Simulation summary

According to ωB97X-D3(BJ), gaseous C2F3⁺ (triplet, cation of: trifluorovinyl radical) (remark: a ground state's spin is unsure) has a lowest Hirshfeld spin population among the carbon atoms of 0.37 and a maximum Hirshfeld spin population ρs(C) of 1.17.

At the ωB97X-D3(BJ) level, gaseous C3F3 (name: trifluoropropargyl radical) shows a lowest Hirshfeld spin population among the carbon atoms of -0.06 and a maximum Hirshfeld spin population ρs(C) of 0.55.